First-principles data

Compound & Case & Theory & Remark & Result \\
\hline
gaseous SbOBr & name: bromooxoantimony & r2SCAN-D4//ωB97X-D3(BJ) & not checked against measurements & VIE 9.95 eV; first adiabatic ionization energy 9.68 eV; EA_v 1.77 eV; electron affinity E(optimized neutral) − E(optimized anion) 2.05 eV; vertical photodetachment energy of the anion 2.12 eV \\
gaseous GaCl(PH3) & name: chloro(phosphine)gallium & B2GP-PLYP-D3(BJ)//ωB97X-D3(BJ) & not checked against measurements & VIE 9.06 eV; first adiabatic ionization energy 8.22 eV; EA_v 0.02 eV; electron affinity E(optimized neutral) − E(optimized anion) 0.15 eV; vertical photodetachment energy of the anion 0.29 eV \\
gaseous Ga(OEt) & name: ethoxogallium & PBE0-D3(BJ)//ωB97X-D3(BJ) & not checked against measurements & VIE 9.00 eV; first adiabatic ionization energy 8.70 eV \\
gaseous TaO(NH2)3 & name: triamidooxotantalum & ωB97M-V//ωB97X-D3(BJ) & not checked against measurements & VIE 9.19 eV; first adiabatic ionization energy 9.02 eV \\
gaseous Sb(vinyl)2 & name: divinylantimony & r2SCAN-D4//ωB97X-D3(BJ) & not checked against measurements & VIE 7.26 eV; first adiabatic ionization energy 7.27 eV; EA_v 1.20 eV; electron affinity E(optimized neutral) − E(optimized anion) 1.34 eV; vertical photodetachment energy of the anion 1.32 eV \\
gaseous BMe(OH2) & name: aqua(methyl)boron & ωB97M-V//ωB97X-D3(BJ) & not checked against measurements & VIE 9.34 eV; first adiabatic ionization energy 6.51 eV \\
gaseous BMeEt & name: ethyl(methyl)boron & CCSD(T)//ωB97X-D3(BJ) & not checked against measurements & VIE 7.20 eV; electron affinity E(optimized neutral) − E(optimized anion) 0.26 eV; vertical photodetachment energy of the anion 0.45 eV \\
gaseous GaF2Br & name: bromodifluorogallium & PBE0-D3(BJ)//ωB97X-D3(BJ) & - & VIE 11.85 eV \\
gaseous TeI & name: tellurium monoiodide & PBE0-D3(BJ)//ωB97X-D3(BJ) & not checked against measurements & VIE 8.37 eV; first adiabatic ionization energy 8.37 eV; electron affinity E(optimized neutral) − E(optimized anion) 2.29 eV \\
gaseous Si(vinyl)Cl2 & name: dichloro(vinyl)silicon & PBE0-D3(BJ)//ωB97X-D3(BJ) & not checked against measurements & VIE 8.30 eV; first adiabatic ionization energy 7.17 eV; EA_v 1.35 eV; electron affinity E(optimized neutral) − E(optimized anion) 2.16 eV; vertical photodetachment energy of the anion 3.00 eV \\
gaseous InMe(NMe3) & name: methyl(trimethylamine)indium & ωB97M-V//ωB97X-D3(BJ) & not checked against measurements & VIE 6.70 eV; first adiabatic ionization energy 6.41 eV \\
gaseous CoCl2(PH3) & name: dichloro(phosphine)cobalt & B2GP-PLYP-D3(BJ)//ωB97X-D3(BJ) & not checked against measurements & VIE 9.48 eV; EA_v 2.20 eV; electron affinity E(optimized neutral) − E(optimized anion) 2.48 eV; vertical photodetachment energy of the anion 2.82 eV \\
gaseous ZnCpMe & name: (cyclopentadienyl)(methyl)zinc & B2GP-PLYP-D3(BJ)//ωB97X-D3(BJ) & not checked against measurements & VIE 8.64 eV; adiabatic ionisation potential (AIP) for forming the rearranged cation 8.10 eV \\
gaseous Al(CH2SiMe3)Cl2 & name: dichloro(trimethylsilylmethyl)aluminium & ωB97M-V//ωB97X-D3(BJ) & - & VIE 10.01 eV \\
gaseous CoMe(CO)4 & name: tetracarbonyl(methyl)cobalt & PBE0-D3(BJ)//ωB97X-D3(BJ) & not checked against measurements; the double hybrid and the other functionals disagree & VIE 8.40 eV; first adiabatic ionization energy 7.63 eV; adiabatic EA with rearrangement of the anion 1.32 eV \\
gaseous SiMeBr2 & name: dibromo(methyl)silicon & ωB97M-V//ωB97X-D3(BJ) & not checked against measurements & VIE 8.16 eV; first adiabatic ionization energy 7.05 eV; EA_v 1.56 eV; electron affinity E(optimized neutral) − E(optimized anion) 2.49 eV; vertical photodetachment energy of the anion 3.19 eV \\
gaseous IrCl(PF3) & name: chloro(trifluorophosphine)iridium & ωB97M-V//ωB97X-D3(BJ) & not checked against measurements; not a one-electron transition, so may not be a spectrum's first strong band & VIE 9.77 eV \\
gaseous Si(nBu)Cl2 & name: butyldichlorosilicon & CCSD(T)//ωB97X-D3(BJ) & not checked against measurements & VIE 8.14 eV; first adiabatic ionization energy 6.78 eV; EA_v 1.32 eV; vertical photodetachment energy of the anion 3.00 eV \\
gaseous SnFI2 & name: fluorodiiodotin & B2GP-PLYP-D3(BJ)//ωB97X-D3(BJ) & not checked against measurements & VIE 8.75 eV; first adiabatic ionization energy 8.15 eV; electron affinity E(optimized neutral) − E(optimized anion) 3.94 eV \\
gaseous Zr(OH)3 & name: trihydroxozirconium & r2SCAN-D4//ωB97X-D3(BJ) & not checked against measurements & VIE 6.54 eV; first adiabatic ionization energy 6.33 eV; EA_v 0.01 eV; electron affinity E(optimized neutral) − E(optimized anion) 0.18 eV; vertical photodetachment energy of the anion 0.61 eV \\
gaseous WO2(OMe) & name: methoxodioxotungsten & B2GP-PLYP-D3(BJ)//ωB97X-D3(BJ) & not checked against measurements & VIE 9.10 eV; first adiabatic ionization energy 8.50 eV; EA_v 1.77 eV; electron affinity E(optimized neutral) − E(optimized anion) 1.98 eV; vertical photodetachment energy of the anion 2.12 eV \\
gaseous AlMe(NH3) & name: ammine(methyl)aluminium & B2GP-PLYP-D3(BJ)//ωB97X-D3(BJ) & not checked against measurements & VIE 6.47 eV; first adiabatic ionization energy 6.17 eV \\
gaseous P(tBu) & name: (tert-butyl)phosphorus & PBE0-D3(BJ)//ωB97X-D3(BJ) & not checked against measurements & VIE 8.70 eV; adiabatic ionisation potential (AIP) for forming the rearranged cation 7.07 eV; EA_v 0.66 eV; electron affinity E(optimized neutral) − E(optimized anion) 0.76 eV; vertical photodetachment energy of the anion 0.77 eV \\
gaseous AlHEt & name: ethylhydridoaluminium & PBE0-D3(BJ)//ωB97X-D3(BJ) & not checked against measurements & VIE 7.35 eV; EA_v 0.56 eV; electron affinity E(optimized neutral) − E(optimized anion) 0.89 eV; vertical photodetachment energy of the anion 1.13 eV \\
gaseous TaS & name: tantalum monosulfide & CCSD(T)//ωB97X-D3(BJ) & not checked against measurements; a ground state's spin is unsure & VIE 7.56 eV; first adiabatic ionization energy 7.58 eV \\
gaseous W(NtBu)(NMe2) & name: (tert-butylimido)(dimethylamido)tungsten & B2GP-PLYP-D3(BJ)//ωB97X-D3(BJ) & not checked against measurements; a ground state's spin is unsure & VIE 7.18 eV; first adiabatic ionization energy 5.84 eV; EA_v 0.99 eV; electron affinity E(optimized neutral) − E(optimized anion) 1.10 eV; vertical photodetachment energy of the anion 1.16 eV \\
gaseous Zn(OH)(iPr-amd) & name: (N,N'-diisopropylacetamidinato)(hydroxo)zinc & r2SCAN-D4//ωB97X-D3(BJ) & not checked against measurements & VIE 7.39 eV; first adiabatic ionization energy 7.19 eV \\
gaseous SeCl(NMe2) & name: chloro(dimethylamido)selenium & B2GP-PLYP-D3(BJ)//ωB97X-D3(BJ) & not checked against measurements & VIE 8.69 eV; first adiabatic ionization energy 8.12 eV; EA_ad (anion is a loosely bound fragment complex) 1.64 eV; VDE (fragmented anion, loosely held together) 4.12 eV \\
gaseous SnCl4 & name: tin tetrachloride & CCSD(T)//ωB97X-D3(BJ) & not checked against measurements & VIE 12.21 eV; first adiabatic ionization energy 11.36 eV; EA_v 1.24 eV; electron affinity E(optimized neutral) − E(optimized anion) 2.35 eV; vertical photodetachment energy of the anion 3.64 eV \\
gaseous CoClBr & name: bromochlorocobalt & CCSD(T)//ωB97X-D3(BJ) & not checked against measurements & VIE 10.59 eV; first adiabatic ionization energy 10.52 eV; EA_v 2.53 eV; electron affinity E(optimized neutral) − E(optimized anion) 2.55 eV; vertical photodetachment energy of the anion 2.68 eV \\
gaseous cod & name: 1,5-cyclooctadiene & PBE0-D3(BJ)//ωB97X-D3(BJ) & - & VIE 8.61 eV; first adiabatic ionization energy 8.34 eV \\
gaseous HfF3(NH3) & name: amminetrifluorohafnium & r2SCAN-D4//ωB97X-D3(BJ) & not checked against measurements & VIE 7.07 eV; first adiabatic ionization energy 5.87 eV; EA_v 0.45 eV; electron affinity E(optimized neutral) − E(optimized anion) 0.55 eV; vertical photodetachment energy of the anion 0.76 eV \\